Simulation summary

wurtzite Zn0.67Mg0.33O with S on 8.33% of the anion sites, stress-free, one quasi-random Zn32Mg16O44S4 cell by r²SCAN+rVV10 (remark: the same calculation in HSE06 missed its lab check) -> calculated band gap (counting any defect levels) 2.02 eV
single-layer SnS-type PbGeS2 with upper Ge/S and lower Pb/S atoms, structure relaxed starting from a polar configuration by LDA (remark: not checked against measurements) -> calculated band gap 1.21 eV
tetragonal (P42/nmc) Hf0.5Zr0.5O2 with Zn on 6.25% of the cation sites and W on 6.25% of the cation sites, stress-free, one quasi-random Hf14Zr14Zn2W2O64 cell by HSE06 on r²SCAN+rVV10 geometries (remark: not checked against measurements) -> calculated band gap (counting any defect levels) 4.29 eV
polar orthorhombic (Pca21) HfO2 with Al on 6.25% of the cation sites and Ta on 6.25% of the cation sites, clamped to the polar phase's (001) plane at +2% biaxial strain, in its own lowest orientation, one quasi-random Hf28Al2Ta2O64 cell by HSE06 on r²SCAN+rVV10 geometries (remark: not checked against measurements) -> calculated band gap (counting any defect levels) 5.48 eV
slab model of the orthorhombic Pca21 Hf0.5Zr0.5O2 (001) surface (free-standing, 6 cation layers), 2 Cl in place of one O at a substitution density of 1 per 26 Å² on each surface, polar axis [001], Hf and Zr occupying alternate planes, face polarity assigned from the original cut by HSE06 on r²SCAN+rVV10 geometries (remark: not checked against measurements; the film left that phase as it relaxed, and what it became depends on the search; the k-mesh can miss a band edge) -> calculated band gap (counting any surface states) 4.71 eV
polar orthorhombic (Pca21) Hf0.5Zr0.5O2 with Be on 3.12% of the cation sites and compensating vacancies on 1.56% of the O sites, (001) film at 0% biaxial strain, one quasi-random Zr16Hf15BeO63 cell, uniform polarization reversal with oxygen crossing the cation planes, through Pbcm by HSE06 on r²SCAN+rVV10 geometries -> calculated band gap (at the transition state) 5.12 eV
GaN (wurtzite), Mg content 16.7% and Ti content 16.7% of cation sites, (0001)-oriented film at -2% epitaxial strain, biaxial, one Ga32Mg8Ti8N48 special quasirandom structure, uniform switching through the hexagonal layered (h-BN-type) phase by HSE06 on r²SCAN+rVV10 geometries -> calculated band gap (at the transition state) 2.40 eV
layered hexagonal phase of AlN containing boron at 4.17% and gadolinium at 4.17% of the cation sites, constrained to stay flat, stress-free, Al44B2Gd2N48 SQS supercell, one configuration by HSE06 on r²SCAN+rVV10 geometries (remark: this method missed its lab check; 4f levels left out) -> calculated band gap (counting any defect levels) 3.98 eV
layered hexagonal phase of AlN containing indium at 4.17% and lanthanum at 4.17% of the cation sites, constrained to stay flat, stress-free, Al44In2La2N48 SQS supercell, one configuration by HSE06 on r²SCAN+rVV10 geometries (remark: this method missed its lab check) -> calculated band gap (counting any defect levels) 3.73 eV
C-doped Pca2₁ ZrO2 with C substituting on 3.12% of the anion sublattice and compensating O vacancies on 3.12% of O sites, σ = 0, Zr32C2O60 supercell by HSE06 (remark: not checked against measurements) -> calculated band gap (counting any defect levels) 3.32 eV
polar orthorhombic (Pca21) HfO2 with Y on 6.25% of the cation sites and Nb on 6.25% of the cation sites, clamped to the polar phase's (001) plane at 0% biaxial strain, in its own lowest orientation, one quasi-random Hf28Y2Nb2O64 cell by HSE06 on r²SCAN+rVV10 geometries (remark: not checked against measurements) -> calculated band gap (counting any defect levels) 4.66 eV
Zn+W co-substituted rocksalt GaN (cation-site fractions: 12.5% Zn, 4.17% W), stress-free, Ga40Zn6W2N48 SQS supercell, one configuration by HSE06 on r²SCAN+rVV10 geometries (remark: this method missed its lab check) -> calculated band gap (counting any defect levels) 2.21 eV
sphalerite-type ZnS with Mg occupying 25% of the cation sublattice, stress-free, Zn36Mg12S48 SQS supercell, one configuration by HSE06 on r²SCAN+rVV10 geometries (remark: this method missed its lab check) -> calculated band gap (counting any defect levels) 3.65 eV
polar orthorhombic (Pca21) Hf0.5Zr0.5O2 with Gd on 12.5% of the cation sites and compensating vacancies on 3.12% of the O sites, Hf14Zr14Gd4O62 SQS (one configuration), (001) film strained biaxially by 0%, collective polarization reversal, anions crossing the cation planes, Pbcm-mediated by HSE06 on r²SCAN+rVV10 geometries (remark: 4f levels left out) -> calculated band gap (at the transition state) 4.75 eV
wurtzite Zn0.67Mg0.33O with silicon substituted on 4.17% of cation sites and a compensating cation-vacancy concentration of 4.17% of cation sites, fully relaxed, one Zn28Mg16Si2O48 SQS, uniform switching through the layered hexagonal (P6_3/mmc) structure by HSE06 on r²SCAN+rVV10 geometries -> calculated band gap (at the transition state) 3.17 eV
GaN (wurtzite), Li content 4.17% and Nb content 4.17% of cation sites, fully relaxed, one Ga44Li2Nb2N48 SQS, uniform switching through the layered hexagonal (P6_3/mmc) structure by HSE06 on r²SCAN+rVV10 geometries -> calculated band gap (at the transition state) 2.59 eV